Calculations on Ta2Mn3Os (R-3m) with DFT (r2SCAN) yield a magnetic moment per atom of 0.00 μB/atom.

With r2SCAN+rVV10 shifted to the HSE06 gap, we obtain for Ba5SnS6 (C2/m) a refractive index n (λ → ∞) of 2.30, an ε∞ of 5.31, a refractive index n (λ = 589 nm) of 2.45, a zero-frequency electronic birefringence Δn(0) of 0.004, a 589 nm birefringence of 0.007 and an Abbe number Vd of 11.

Calculations on RhZn6 (Cmmm) with DFT (r2SCAN) yield an average QTAIM charge of Rh of -0.84 e and an average QTAIM charge of Zn of 0.14 e.

Calculations on TiPdIn2 (Cmcm) with DFT (r2SCAN) yield a Vzz at the Ti nucleus of 0.49 ×10²¹ V/m², an electric field gradient asymmetry η at the titanium nucleus of 0.78, an abs(CQ) for Ti of 2.92 MHz, a maximum titanium nuclear quadrupole resonance (NQR) frequency of 0.586 MHz, a Vzz at the Pd nucleus of -1.94 ×10²¹ V/m² and an electric field gradient asymmetry η at the palladium nucleus of 0.55.

With DFT (r2SCAN), we obtain for MgZrSe2 (P63/mmc) a hole effective mass mh* in the (001) plane of 0.34 m_0 and a hole effective mass along [001] of 3.9 m_0.

Calculations on CaNiSi2 (P63/mmc) with DFT (r2SCAN) yield an optical absorption per unit volume of a small spherical particle in water between 400 and 700 nm of 17 μm²/μm³ and an optical absorption per unit volume of a small spherical particle in water between 700 and 1350 nm of 12 μm²/μm³.

With r2SCAN+U, we obtain for Na3Cr3TiO8 (R-3m) a maximum local spin magnetic moment μ_spin within a sphere of 2.45 μB.

With DFT (r2SCAN), we obtain for Ti6Ga2Al (P-62m) (remark: metallic, and in good metals electrons carry most of the heat) a bulk/shear modulus ratio of 2.04, a longitudinal wave velocity of 6.14 km/s, a transverse acoustic velocity of 3.35 km/s, a mean acoustic wave velocity of 3.73 km/s, a Debye characteristic temperature of 434 K and a glass limit of κ_lat of 1.1 W m-1 K-1.

With DFT (r2SCAN), we obtain for HfP2 (I4/mcm) a number of electrons in occupied 5d states per Hf atom of 3.0, a normalized first moment of the occupied Hf 5d projected density of states about EF of -3.47 eV, a number of electrons in occupied 3p states per P atom of 3.6 and a normalized first moment of the occupied P 3p projected density of states about EF of -3.64 eV.

Calculations on Pd9AgAl2 (P4/mmm) with DFT (r2SCAN) yield an average QTAIM charge of Pd of -0.42 e, an average QTAIM charge of Ag of 0.16 e and an average QTAIM charge of Al of 1.79 e.

Calculations on Ta2Mo2O11 (R-3m) with r2SCAN+rVV10 yield an average QTAIM atomic volume of Ta of 9.1 Å3, an average QTAIM atomic volume of Mo of 10.9 Å3 and an average QTAIM atomic volume of O of 16.8 Å3.

With DFT (r2SCAN), we obtain for NaTl(BH4)2 (R-3m) an energy separation between the two highest valence bands of 1.17 eV.